Calculated properties

diffusion Monte Carlo on cohesion (with LDA's fixed nodes, against r²SCAN) run on BaMgF4 (barium magnesium fluoride) [Cmc2_1, #36] finished: DMC correction to E_coh = -0.06 eV/atom
r²SCAN+rVV10 run on tetragonal AIS (3 1 2) finished: γ_surf = 0.67 J/m2
HSE06 run on Ra2CuSeO6 [I4/mmm] finished: calculated band-gap energy = 1.86 eV
r²SCAN+U+rVV10 run on güggenite (Cu2MgO3) finished: formation energy per atom = -1.55 eV/atom
r2SCAN run on BaPtGe [P213], (110) surface finished: γ_surf = 0.84 J/m2
r2SCAN run on Mn-Fe-Al compound MnFeAl12 [Amm2, #38] finished: formation energy per atom = -0.12 eV/atom
r2SCAN run on Hf-Cu-Ga compound Hf3Cu2Ga4 [Cm, #8] finished: calculated band-gap energy = 0.00 eV
r²SCAN+rVV10 run on Sc2SiSe [I4_1/amd, #141] finished: crystal density = 4.02 g/cm³, energy relative to competing phases = 55 meV atom⁻¹, E_coh = 5.33 eV/atom, DOS at the Fermi level = 0.16 per eV per atom
PBEsol run on magnesium vanadium nitride Mg2VN3 [Cmc2_1, #36] finished: formation energy per atom = -1.02 eV/atom
derived from VASP (r²SCAN) and from the RPA on formation and cohesion (on r²SCAN's orbitals) run on calcium ruthenium germanide CaRu2Ge2 [I4/mmm, #139] finished: formation energy difference (RPA − DFT) = 0.08 eV/atom
r2SCAN run on NaInO2 (sodium indate) [R-3m, #166] finished: energy of the chalcopyrite polymorph relative to this structure = 176 meV atom⁻¹
HSE06, with r²SCAN's spin-orbit correction run on Bi3SbS6 [P2_1/m, #11] finished: calculated absorber band gap in the cell = 1.26 eV